| Crystal | System | Functional | Remark | C_Q (e²qQ/h) of ¹⁷O [MHz] |
|---|---|---|---|---|
| amorphous InGaZnO₄ cooled from the melt at 270 K/ps | O atom (bonded to 1 In and 2 Ga; 2.74 Å from the defect) at interstitial H (charge -1; as H on metal; nearest metals Ga at 1.7 Å, Ga at 1.8 Å, Ga at 2.5 Å, In at 2.8 Å and Ga at 3.2 Å) | HSE06 on r²SCAN geometries | such values missed their lab check; a learned potential made the glass; usually not the lowest form at this charge; includes a lasting rearrangement of the glass | 5.57 |
| a-GaZnO (Ga:Zn = 1:5) | O atom (bonded to 3 Zn; 1.80 Å from the defect) at interstitial H (charge -1; as a hydroxyl; nearest metals Zn at 2.4 Å, Zn at 2.4 Å, Zn at 2.6 Å, Zn at 2.6 Å and Zn at 3.3 Å) | LAK on r²SCAN geometries | such values missed their lab check; a learned potential made the glass; it may ionize in a larger cell; metals trap two of the electrons, and in HSE06 such forms are almost never as stable as charge +1; includes a lasting rearrangement of the glass | 4.23 |